Simulation summary

r2SCAN+rVV10 gives NpAuRbSe3 (Cmcm, no. 63) an average Bader charge of Rb of 0.81 e, an average Bader charge of Au of -0.17 e, an average Bader charge of Np of 1.88 e and an average Bader charge of Se of -0.84 e.
DFT (r2SCAN) gives Pd3Ca2Sb (R-3m, no. 166) an average Bader charge of Ca of 1.37 e, an average Bader charge of Pd of -0.81 e and an average Bader charge of Sb of -0.31 e.